First-principles data

[r2SCAN meta-GGA] gallium monoarsenide (F-43m), titanium on the gallium sublattice at the Ga-core Lomer dislocation, Burgers vector 1/2⟨110⟩, line along ⟨110⟩, glide plane (001), core structure: 5/7 ring, one defect per 16.0 Å of line (remark: the crystal between the cell's cores is strongly sheared): Ti nearest-neighbour distance at the dislocation core (q = 0) = 2.52 Å, net atomic charge of Ti at the dislocation core from Löwdin population analysis, charge state 0 = 0.94 e, local magnetic moment of Ti at the dislocation core, charge state 0 (Hirshfeld partitioning) = 0.95 Bohr magnetons, distance r from the core center, most stable site, charge state 0 = 2.7 Å, excess Voronoi volume, in the undecorated dislocation core, of the lowest-energy site for defect charge 0 = 10.4 %